Formula, Space group, System, Functional, Result
tetragonal Al2CaPtZn, "I4mm, No. 107", "(100) facet, 8.2 Å film", r2SCAN, mean nearest-neighbour (NN) spacing 2.597 Å; extent of the slab's atomic coordinates along the surface normal 6.304 Å; shortest interatomic contact 2.426 Å
trigonal Mo3Ta4W2, "P-3m1, No. 164", "(10-10) facet, 15.6 Å film", r2SCAN, mean nearest-neighbour (NN) spacing 2.681 Å; extent of the slab's atomic coordinates along the surface normal 14.15 Å; shortest interatomic contact 2.494 Å
trigonal Cu2IrMg3, "P-3m1, No. 164", "(10-10) facet, 11.4 Å film", r2SCAN, mean nearest-neighbour (NN) spacing 2.581 Å; extent of the slab's atomic coordinates along the surface normal 10.26 Å; shortest interatomic contact 2.456 Å
orthorhombic Cd2MgSe3, "Imm2, No. 44", "(010) facet, 19.2 Å film", HSE06, mean nearest-neighbour (NN) spacing 2.592 Å; extent of the slab's atomic coordinates along the surface normal 17.42 Å; shortest interatomic contact 2.551 Å
monoclinic Ga3SSeTe, "Cm, No. 8", "sheet, 2 layers", HSE06+D3, mean nearest-neighbour (NN) spacing 2.432 Å; thickness d from the bottommost to the topmost atom 13.37 Å; mean spacing of neighbouring layers 8.417 Å
orthorhombic BaMgO2, "Pnma, No. 62", "(010) facet, 5.2 Å film", PBEsol, mean nearest-neighbour (NN) spacing 2.036 Å; extent of the slab's atomic coordinates along the surface normal 3.586 Å; shortest interatomic contact 1.832 Å
tetragonal OPRhY, "P4/nmm, No. 129", "(101) facet, 10.5 Å film", r2SCAN, mean nearest-neighbour (NN) spacing 2.225 Å; extent of the slab's atomic coordinates along the surface normal 10.17 Å; shortest interatomic contact 2.171 Å
trigonal CuMg6Pd2, "P-3m1, No. 164", "(11-20) facet, 9.1 Å film", r2SCAN, mean nearest-neighbour (NN) spacing 2.655 Å; extent of the slab's atomic coordinates along the surface normal 7.516 Å; shortest interatomic contact 2.534 Å
CaScPt2Al, I-4m2, "(100) surface, 8.3 Å film", r2SCAN, mean nearest-neighbour (NN) spacing 2.621 Å; extent of the slab's atomic coordinates along the surface normal 6.560 Å; shortest interatomic contact 2.454 Å
tetragonal AgPd2Zr, "P4/mmm, No. 123", "(110) facet, 9.7 Å film", r2SCAN, mean nearest-neighbour (NN) spacing 2.720 Å; extent of the slab's atomic coordinates along the surface normal 7.632 Å; shortest interatomic contact 2.665 Å
LaIrRhSnP, P4/nmm, "(100) surface, 6.2 Å film", r2SCAN, mean nearest-neighbour (NN) spacing 2.580 Å; extent of the slab's atomic coordinates along the surface normal 4.739 Å; shortest interatomic contact 2.300 Å
orthorhombic BrO2U, "Cmcm, No. 63", "sheet, 1 layer", rVV10, mean nearest-neighbour (NN) spacing 2.334 Å; thickness d from the bottommost to the topmost atom 7.632 Å; unit-cell edge length a 4.016 Å; b 4.168 Å
tetragonal RhSc2Zn, "P4/mmm, No. 123", "(110) facet, 9.1 Å film", r2SCAN, mean nearest-neighbour (NN) spacing 2.736 Å; extent of the slab's atomic coordinates along the surface normal 7.001 Å; shortest interatomic contact 2.631 Å
tetragonal GeTh2, "I4/mcm, No. 140", "(101) facet, 6.9 Å film", r2SCAN, mean nearest-neighbour (NN) spacing 3.058 Å; extent of the slab's atomic coordinates along the surface normal 5.194 Å; shortest interatomic contact 2.989 Å
rhombohedral At2Pb, "R-3m, No. 166", "sheet, 2 layers", r²SCAN+rVV10, mean nearest-neighbour (NN) spacing 3.313 Å; thickness d from the bottommost to the topmost atom 11.27 Å; mean spacing of neighbouring layers 7.324 Å
monoclinic S4Sb6Te5, "C2/m, No. 12", "sheet, 1 layer", HSE06+D3, mean nearest-neighbour (NN) spacing 2.736 Å; thickness d from the bottommost to the topmost atom 7.770 Å; unit-cell edge length a 4.088 Å; b 21.10 Å